Computed values

Task: estimate the rev-vdW-DF2 result for the reaction IrCp(CO)2* → Ir(cyclo[CCHCHCHCH])(CO)2* + H* on Al/Ir-terminated IrAl(110).
Answer: carbon-hydrogen distance in the activated complex (bond being broken) 1.33 Å, modulus of the imaginary harmonic frequency of the transition structure on a rigid slab 323 cm⁻¹, net atomic Bader charges summed over the adsorbate in the transition state -0.77 e and ZPE difference between transition state and initial state -0.17 eV

Q: What does r²SCAN-D4//ωB97X-D3(BJ) give for the homogeneous gas reaction in which TiBr4 and Al(CH3)2Cl swap ligands to yield TiBr3Cl and Al(CH3)2Br (remark: not checked against measurements)?
A: The heat of reaction ΔH at 298 K is 1.7 kJ mol⁻¹.

Task: estimate the DFT-HSE06 result for vacant O site near the boundary between non-crystalline Al2O3 and non-crystalline InGa3Zn2O8 (layer: amorphous Al2O3, distance from interface 1: 3.2 Å, bonded atoms: 4 Al) (remark: one site in one model; shallow levels aren't counted; a lower structure may be missing).
Answer: charge state stable throughout the band gap of amorphous InGa3Zn2O8 2 e

Task: estimate the DFT-r2SCAN result for an H atom (neighbours In at 1.76 Å (which has 4 O), Zn at 2.10 Å (4 O); nearest O at 2.50 and 2.60 Å) at interstitial H (charge -1; as H on metal; nearest metals In at 1.8 Å, Zn at 2.1 Å, In at 2.8 Å, Ga at 3.1 Å and Zn at 3.3 Å) in a-InGaZnO4 (cooling rate 270 K/ps) (remark: such values missed their lab check, which had only other elements; a learned potential made the glass; usually not the lowest form at this charge; includes a lasting rearrangement of the glass).
Answer: ²H quadrupolar coupling constant (C_Q) 0.063 MHz and asymmetry parameter η of the electric field gradient tensor 0.09

Task: estimate the ωB97M-V/C-PCM//B3LYP-D4 result for the hydrolysis by H2O(l) of the Si–O linkage in phosphosilicate glass modeled as the Si(OH)3-OPO(OH)2 cluster (associative route in pure H₂O, 3 explicit waters in addition to the reactants) (remark: this method missed its lab check).
Answer: Gibbs free energy of association of the separated reactants into the reactant complex at 25 °C -16.5 kJ mol⁻¹, G_rel of the 1st intermediate (adduct, T = 25 °C, referenced to separated reactants) 23.5 kJ mol⁻¹, G(TS2) − G(separated reactants) for H transfer at 25 °C 34.1 kJ mol⁻¹, relative Gibbs energy of the adduct INT2 (25 °C, separated reactants as zero) 18.1 kJ mol⁻¹, ΔG(TS3, Si–O cleavage) vs. separated reactants at 25 °C 18.5 kJ mol⁻¹ and product-complex free energy at 25 °C, referenced to the free reactants -12.9 kJ mol⁻¹

Task: estimate the PBEsol + defect scattering theory result for interstitial O in ScAl2 (space group Fd-3m) (remark: not checked against measurements).
Answer: Δρ0/c in the dilute limit 25.7 μΩ cm per at.%

Q: What does HSE06-D3(BJ)//r²SCAN+rVV10 give for the reaction O-H* + MoO2Cl2 → O-MoO2Cl* + HCl at a full inhibitor layer of acetylacetone (enol) (bound by Hacac + OH* → C5H7O2* + H2O; 0.7 per nm²) on methyl-terminated amorphous SiO2 with residual OH (2.8 Si-CH3 and 1.4 OH per nm²), a model of SiOCH (in-plane cell area 1.45 nm²) (remark: not checked against measurements; one patch of a glass that a learned potential made; the slab may have a lower form)?
A: The apparent activation energy relative to the separated reactants is 1.33 eV, the barrier height measured from the adsorbed state is 1.99 eV, the reaction energy to the adsorbed products, relative to the separated reactants is 0.19 eV and the reaction energy to the fully separated products, referenced to the separated reactants is 0.65 eV.

Task: estimate the DLPNO-CCSD(T)/CBS//B3LYP-D4 plus ωB97M-V/SMD solvation with no outer waters and a literature proton hydration energy result for the aqueous equilibrium [Zr(H2O)8]⁴⁺ ⇌ [Zr(OH)(H2O)6]³⁺ + H2O + H⁺ (remark: the same calculation in ωB97M-V/SMD missed its lab check; the method's mean absolute error on like measurements is 4.4 log units).
Answer: pK_a at 25 °C -7.8